First-principles data

| compound | symmetry | method | mean atomic volume [Å³/atom] |
|---|---|---|---|
| Mo3W5 | Cmmm | SCAN | 15.5 |